First-principles data

DFT (r2SCAN) predicts that the 90 O atoms in amorphous Ga-Zn oxide (Ga:Zn = 1:1) (defect-free, quenched sample 4) (remark: not checked against measurements; a learned potential made the glass) has an atom-to-atom spread (1σ) of the initial-state O 1s shift of 0.40 eV, a most negative deviation of the initial-state oxygen 1s binding energy from its mean of -0.87 eV and a maximum initial-state O 1s CLS (site BE minus the atoms' mean BE) of 1.13 eV.